crystal; space group; case; method; remark; result
InAl3SbAs3; P3m1; -; LDA; -; electron effective mass 0.08 electron masses
Sc3RuPt2; C2/m; -; HSE06; doubtful: the cells may differ in a second way, such as a distortion that only some of them made, so their differences needn't come from the stated change; density of states within about 0.4 eV of the Fermi level 0.319 states/eV per atom
InGa2Al2As5; I-4m2; -; PET-OMat-S (machine-learned potential); -; volume 25 Å³ per atom
Nb3Mo2Pd; P4/mmm; -; sX-LDA; -; calculated band gap 0.0 eV
In2Al3N2Sb3; R3m; -; HSE06; -; formation energy 0.1 eV per atom
L10 AuCu; P4/mmm; +2% strain along [110], no Poisson relaxation; HSE06; without LO-TO splitting; highest zone-center phonon 177 cm⁻¹
ScGa2AlN4; P3m1; -4.5% biaxial strain in the (0001) plane; OFR2; -; "energy relative to the unstrained cell 59.64 meV/atom; mean in-plane stress, positive in tension -18.81 GPa"
Al5P2AsSb2; I-4m2; -; PBEsol; -; "elastic constant C33 98.50 GPa; elastic constant C44 44.97 GPa; Poisson's ratio (Hill average) 0.277; Vickers hardness (empirical estimate) 5.424 GPa; longitudinal speed of sound in a polycrystal 5.733 km/s; transverse speed of sound in a polycrystal 3.183 km/s"